First-principles data

CCSD(T)//ωB97X-D3(BJ) gives the metathesis reaction WH(O)₂Cl + SiH₄ → WH₂(O)₂ + SiH₃Cl in the gas phase (remark: not checked against measurements; its basis overbinds saddles with such heavy atoms, so the barrier is probably too low) an activation enthalpy at 298 K (from separated reactants, singlet path) of 99.0 kJ/mol.
rev-vdW-DF2 gives H₂(ads) on Ir(111) precovered with cyclopentadienyl (Cp) groups at 1.2 per nm² (surface cell area 1.61 nm²) a net Bader charge on the adsorbate of -0.01 e, a work function change on adsorption of 0.00 eV and a highest harmonic wavenumber of the adsorbate of 4226 cm-1.
HSE06 predicts that a lanthanum substitutional on zirconium neighboring a gallium substitutional on hafnium (LaZr–GaHf) in ordered Hf₀.₅Zr₀.₅O₂ [#7] (polar orthorhombic phase, Hf and Zr in alternate (001) planes, charge -1, spin 1/2, about C1 symmetry, nucleus: Ga with 5 O at 1.89 to 2.10 Å, part of the defect, 2.69 Å from the atom with the most spin) (remark: this charge is never the stable one; the isotropic part lacks core polarization) has a principal ⁶⁹Ga hyperfine value (smallest in size) of -28.6 MHz, a principal ⁶⁹Ga hyperfine value (middle in size) of -29.2 MHz and a principal ⁶⁹Ga hyperfine value (largest in size) of -29.6 MHz.
r2SCAN+rVV10 predicts that polar orthorhombic (Pca21) ZrO2 with Ba on 3.12% of the cation sites and Nb on 6.25% of the cation sites (stress-free, one quasi-random Zr29Nb2BaO64 cell) has a mean bond length of Nb of 2.048 Å.
PBEsol predicts that interstitial indium (Inᵢ) diffusion in HfO₄Si [#141] (path: the lowest for long-range travel along one line, charge +1) (remark: a rival form or path lies close; not checked against measurements) has a lowest principal value of the saddle's elastic dipole less the ground state's orientation average (positive if it expands the crystal) of -2.8 eV, a middle principal value of the saddle's elastic dipole less the ground state's orientation average (positive if it expands the crystal) of 0.0 eV and a highest principal value of the saddle's elastic dipole less the ground state's orientation average (positive if it expands the crystal) of 1.8 eV.
LDA gives lithium- and gallium-codoped wurtzite ZnO, with 16.7% and 16.7% of cation sites occupied, respectively (fully relaxed Zn₃₂Li₈Ga₈O₄₈ supercell, one special quasi-random structure) (remark: not checked against measurements) an electromechanical coupling kt² of 9.6 %.
r2SCAN+rVV10 predicts that the removal of one surface atom as SiF4(g) on hexagonal 4H-SiC(11-20), initially bare, with F adsorbed at 22.4 per nm² (1.07 nm² surface cell) (remark: not checked against measurements; a rebuilt layer, which a real surface needn't reach; an upper bound) has a removal energy (at the easiest site found, with any ligands taken from the surface) of 2.51 eV.
DD-r2SCAN gives a carbon substitutional on silicon neighboring an aluminum substitutional on silicon (CSi–AlSi) in alpha-quartz O₂Si (spin-polarized, total moment 1 μB at charge state 0 and 0 μB at charge state -1) a transition level above valence band (0/-1) of 3.93 eV and a transition level below conduction band (0/-1) of 6.65 eV.
r2SCAN predicts that Y-substituted wurtzite AlN (33.3% cation-site substitution) ((0001) epitaxial film, biaxial strain of +2%, alloy modelled by one Al₃₂Y₁₆N₄₈ SQS, spatially uniform P reversal passing through hexagonal BN-like layers) (remark: not checked against measurements) has a switching barrier of 239.4 meV per formula unit and an energy of the reversed state relative to the start, with the dopants left in place of 0.8 meV per formula unit.
HSE06 (relaxed in HSE06) gives one H sitting in an O vacancy of amorphous In-W oxide having In:W = 14:1 (remark: a learned potential made the glass; not checked against measurements; leaves out levels buried in the valence band; some of its traps are shallow in r2SCAN, and may ionise in a larger cell) a standard deviation over sites of the filled Kohn-Sham defect level (charge -1) of 0.34 eV.
PW6B95-D3(BJ)//ωB97X-D3(BJ) predicts that the pre-reactive complex of the gas-phase protonolysis reaction CoCl₂ + (CH₃)₂NNH₂ -> Co(CH₃N(CH₃)NH)Cl + HCl (total spin 3/2) (remark: not checked against measurements) has an enthalpy at 298 K relative to the separated reactants of -127.8 kJ/mol.
transition-state theory on PBEsol with r2SCAN+rVV10's prefactor gives a single Ni adatom at a close-packed step of Cu(100) (remark: the same calculation in r2SCAN+rVV10 missed its lab check on barriers) a rate per path of hopping along the step's foot (25 °C) of 28000 s⁻¹, a rate per path of hopping along the step's foot (100 °C) of 1.3e+06 s⁻¹, a rate per path of hopping along the step's foot (250 °C) of 1e+08 s⁻¹ and a rate per path of hopping along the step's foot (400 °C) of 1.1e+09 s⁻¹.
ωB97M-V/C-PCM//B3LYP-D4 predicts that the Ge–O scission reaction between HCl and a water-solvated germanium silicate cluster (GeF₃-OSi(OH)₃) (1 M pre-complexed etchant, +3 explicit H2O, associative route) (remark: this method missed its lab check) has a Gibbs energy barrier at 25 °C (largest rise from the reactants or any minimum reached first) of 33.1 kJ/mol and a log10 of the Eyring rate per bond in s⁻¹ (25 °C, 1 mol/L of preassociated etchant) of 7.0.
r2SCAN+rVV10 on rescaled rev-vdW-DF2 geometries gives substitutional Ag at the Si site 0.7 Å below the Si/Ti-terminated TiSi(210) surface (axes b < c < a) (remark: the same calculation in rev-vdW-DF2 missed its lab check on pure metals) a substitution energy (Ag taken from solid Ag, Si returned to solid Si) of 2.58 eV and a segregation energy (from the like site 5.0 Å deep, negative if this site is favored) of -0.04 eV.
r2SCAN + harmonic transition-state theory gives B migration by the interstitial mechanism in Ta [P42/mnm] (in the slowest direction, along [001]) (remark: this method missed its lab check on diffusivities) a log10 of the diffusivity in m²/s (100 °C) of -20.9, a log10 of the diffusivity in m²/s (400 °C) of -14.3, a log10 of the diffusivity in m²/s (800 °C) of -11.3, an activation energy of diffusion (Arrhenius slope at 400 °C) of 1.09 eV and a log10 of the diffusion prefactor D0 in m²/s (400 °C) of -6.1.
r2SCAN-D4//ωB97X-D3(BJ) predicts that the gas-phase dissociative ionization e⁻ + Zr(NMe2)3(SMe) → Zr(NMe2)3 + SMe⁺ (rearranged) + 2 e⁻ (remark: not checked against measurements) has a thermochemical threshold energy at 0 K of 11.70 eV.